Simulation summary

According to r²SCAN, antiperovskite Lu3InN [Pm-3m] has an E_f of -1.14 eV/atom.
According to a learned potential, harmonic, on a structure that the potential relaxed and DFT didn't, InGaPb2 [P4/nmm] has a minimum optical mode frequency at Γ from a machine-learning force field (MLFF, imaginary modes negative) of 17 1/cm, a MLIP highest zone-center phonon frequency without the non-analytical correction of 120 1/cm, a lowest vibrational wavenumber among modes that double the unit cell (machine-learned force field, negative when imaginary) of 10 1/cm, a frequency of the most unstable phonon mode with a machine-learned interatomic potential (negative, or 0 if all modes are stable) of 0 1/cm, a MLIP maximum phonon frequency of 137 1/cm and an average vibrational frequency calculated with a machine-learned force field of 60 1/cm.
According to r²SCAN, the (331) surface of LiNi2Al [Fm-3m] has an E_vac − EF of 3.96 eV.
At the HSE06 level, MnAl3Sb3Se [R3m] shows a computed electronic band gap of 1.68 eV.
As measured, Bi4GeTe7 (P-3m1) has a formation enthalpy of -231.7 kJ/mol (298 K, EMF). At the r²SCAN level, Bi4GeTe7 [P-3m1] shows an E_f of -0.22 eV/atom.
At the r²SCAN+rVV10 level, Mo4BS8Br3 [P-6] shows a cell volume per atom of 21.7 A^3/atom.
According to Boltzmann equation in r²SCAN, GaAl4N5 [P3m1] (temperature: 300, grain: 20) has an orientation-averaged phonon thermal conductivity at room temperature from r²SCAN Boltzmann transport calculations of 146.73 W/m-K, a lowest directional κL at room temperature (r2SCAN, phonon BTE) of 59.58 W/m-K, a max/min LTC anisotropy at room temperature (DFT-r2SCAN + BTE) of 3.19, a mean ratio of phonon line width to phonon frequency at room temperature (DFT-BTE, r2SCAN) of 0.20 %, an off-diagonal share of the lattice thermal conductivity at room temperature from r2SCAN Boltzmann transport of 0.00 % and an average lattice thermal conductivity at room temperature for a grain size of 20 nm (r2SCAN) of 20.7 W/m-K.
According to r²SCAN+D4, Bi2Po5 [R-3m] has a cell volume per atom of 36.2 A^3/atom.